B replacing C in CHf3P (space group #63) (1 out of 6) was studied in MS-PBEl (remark: doubtful: it includes the strain energy of another functional's geometry), where its substitutional energy equals 1.00 eV. Sn2GeSi (space group P63mc) was studied in HSE06 hybrid DFT, where its DOS near EF (about ±0.4 eV) equals 0.150 states/eV per atom. Within PET-OMat-S (machine-learned potential), Zr replacing W in C3Nb5W (space group #156) (1 out of 4) is found to have a substitutional energy of -0.91 eV. Within r2SCAN meta-GGA, TaNbSnO6 (space group Cm) (remark: doubtful: the cell and its end members may not have kept one structure) is found to have an enthalpy of mixing ΔH_mix from the C2/m end members Ta2SnO6 and Nb2SnO6 of -6.324 meV/atom. Within DFT (PBEsol), GaInPSb (010) (space group #8) (10.6 Å slab) is found to have a calculated lowest direct band-gap energy E_dir of 0.871 eV. Within r2SCAN+SOC, Mo5Pt4 (110) (space group #139) (17.7 Å slab) is found to have a WF of 4.53 eV. Within DFT (PBEsol), C replacing B in BCu2Rh4Sc2 (space group #139) (1 out of 4) is found to have a DOS near EF (about ±0.4 eV) of 0.306 states/eV per atom. Within r2SCAN meta-GGA, a neutral Cr-on-Co antisite in CrCo4 (space group C2/m) (30-atom cell) (remark: doubtful: the cells may be in different spin or electronic states, so their differences needn't come from the stated change) is found to have a DOS near EF (about ±0.4 eV) of 0.941 states/eV per atom, a spin polarisation in the vicinity of the Fermi level of -44.25 %, a total spin moment per cell of 34.45 μB and a maximum site-projected spin moment of 2.635 μB. Within r2SCAN meta-GGA, Ag replacing Mg (site 1 of 4) in In2Mg9Sn (space group #123) (1 out of 36) is found to have a DOS near EF (about ±0.4 eV) of 0.373 states/eV per atom. Within r2SCAN meta-GGA, AsBaO6Sb (11-20) (space group #149) (7.7 Å slab) is found to have a γ_surf of 0.97 J/m2. Within r2SCAN meta-GGA, BiCuSr (11-20) (space group #194) (9.2 Å slab) is found to have an average nearest-neighbor distance of 2.808 Å, a film thickness measured between the outermost atomic centers of 7.276 Å and a minimum atomic pair distance r_min of 2.564 Å. Within HISS, C2Ge7Sn (100) (space group #119) (5.6 Å slab) (remark: doubtful: it includes the strain energy of another functional's geometry) is found to have a γ_surf of 1.04 J/m2. Within r2SCAN meta-GGA, Ge3LaRu (space group #107) is found to have a lattice constant a of 4.435 Å and a cell parameter along the c axis of 10.14 Å. Ir3Sc4 (0001) (space group #166) (7.3 Å slab) was studied in HSE12s (remark: doubtful: it includes the strain energy of another functional's geometry), where its γ_surf equals 1.16 J/m2. Within DFT (PBEsol), Co3Fe2Ga (10-10) (space group #164) (6.9 Å slab) is found to have a DOS near EF (about ±0.2 eV) of 0.735 states/eV per atom and a maximum site-projected spin moment of 2.919 μB. Within r2SCAN meta-GGA, Ag7Cu3 (space group #99) is found to have an average volume per atom of 15.5 Å3/atom. Within HSE06 hybrid DFT, Ni4Co8PdPt3 (space group P3m1) is found to have an average volume per atom of 12.9 Å3/atom. Within HSE06 hybrid DFT, Ni replacing Co in CoFe3Nb2 (space group #166) (1 out of 4) is found to have a DOS near EF (about ±0.4 eV) of 0.572 states/eV per atom, a spin polarisation in the vicinity of the Fermi level of 48.86 %, a total spin moment per cell of 44.05 μB and a maximum site-projected spin moment of 3.249 μB. Fe3Ni4Pd (space group #65) was studied in WC, where its net magnetization equals 1.39 μ_B/atom. A nanosheet of Pt2SSe3 (space group #6) (1-layer) was studied in HSE06+D3, where its cleavage energy Ecl equals 0.34 J/m2. Within HISS, AgNi3Sn3 (010) (space group #8) (10.2 Å slab) (remark: doubtful: it includes the strain energy of another functional's geometry) is found to have a γ_surf of 1.14 J/m2. Within HSE06 hybrid DFT, Br6GeScTl (space group #149) is found to have a calculated largest Eg near the Fermi energy of 3.592 eV and a calculated highest occupied to lowest unoccupied eigenvalue gap of 3.592 eV. Within DFT (PBEsol), a (010)-oriented film of Ba5In2Zn (film thickness ~7 Å, plane indexed on the ordered lattice) is found to have a WF of 2.22 eV. Within HSE06 hybrid DFT, a neutral F interstitial in InMnGaF6 (space group P312) (27-atom cell) is found to have a calculated largest Eg near the Fermi energy of 4.334 eV, a calculated highest occupied to lowest unoccupied eigenvalue gap of 0.088 eV, a total spin moment per cell of 14 μB and a maximum site-projected spin moment of 4.392 μB.